Simulation summary

Compound; Symmetry; System; Method; Remark; Computed bandgap energy [eV]; experiment
F; R-3m; at 2 GPa; HSE06+D3; doubtful: two programs disagree under rVV10; 5.74; -
CrRu2Zn; Fm-3m, #225; at 10 GPa; HSE06; -; 0.00; -
YZrZn2; P4/mmm, #123; -; N12; -; 0.00; -
CaCo2Si2; I4/mmm, #139; biaxial ε_∥ = +2.4%, (001) plane; PBEsol+DMFT; -; 0.00; -
Mn3FeAl4; P4/mmm; +3% biaxial strain in the (110) plane, other dimensions held; HSE03; doubtful: it relaxed to a cell whose proportions differ from the given one's by over 8%; 0.00; -
PdInSn; F-43m; -; MS-B86bl; -; 0.00; -
RbAuSe2O8; P-1, #2; -; PBE0; -; 4.40; -
Ag2AlBS4; I-4, #82; biaxial ε_∥ = +1.5%, (001) plane; HSE06; -; 3.22; -
ordered Ba0.5Sr0.5F; R-3m, #166; biaxial ε_∥ = -1.5%, (0001) plane; HSE06; -; 0.00; -
SrZn2InSi; C2, #5; -; PBEsol; -; 0.00; -
Ba2CdO3; C2/c, #15; using the Ba2ZnO3 cell parameters; DD-RSH-CAM; -; 4.85; -
Al2WO6; P-31m, #162; biaxial ε_∥ = -1.2%, (0001) plane; HSE06; -; 3.93; -
LaZr2Ni; P4/mmm; -; r2SCAN+rVV10; -; 0.00; -
B5N2PAs2; R3m, #160; -; HSE06; doubtful; 0.49; -
Pt3In; I4/mmm; -; HSEsol+SOC; -; 0.00; Pt3In (Cu3Au type, Pm-3m): band gap = 0 eV (a metal, no gap)
NbMoSi4; P4/mmm, #123; -; HSE06; -; 0.00; -
hcp aluminum; -; -; GW (G0W0@PBEsol); -; 0.00; Al (Fm-3m): band gap = 0 eV (a metal, no gap)
TaAuCuZn; F-43m, #216; -; HSEsol; -; 0.00; -
In2ZrF6; C2/m; +2% uniaxial strain along [100], other dimensions held; SCAN+rVV10; -; 3.03; -
Ca3LaPd2Zn4; C2; -; SG4; -; 0.00; -
AgAlTe2; I-42d; at 8 GPa; HSE06; -; 2.34; AgAlTe2 (chalcopyrite, I-42d) at ambient pressure: band gap = 2.2 eV
CAS2; P-3, #147; -; r2SCAN0; -; 7.94; -
TeSe2; C2/m, #12; -; HSE06+D3(BJ); -; 0.45; -
LaTi2AlC; P4/mmm, #123; -; HSE06; -; 0.00; -